Calculated properties

CoSr₂PoO₆ in P2₁/c was studied in r2SCAN+U, where its minimum polonium–oxygen bond distance d_min equals 2.05 Å, its minimum cobalt–oxygen bond distance d_min equals 2.08 Å and its minimum strontium–oxygen bond distance d_min equals 2.52 Å.

ErDyLi₂S₄ in P2/m was studied in r2SCAN meta-GGA, where its minimum erbium–sulfur bond distance d_min equals 2.71 Å, its minimum dysprosium–sulfur bond distance d_min equals 2.72 Å and its minimum lithium–sulfur bond distance d_min equals 2.72 Å.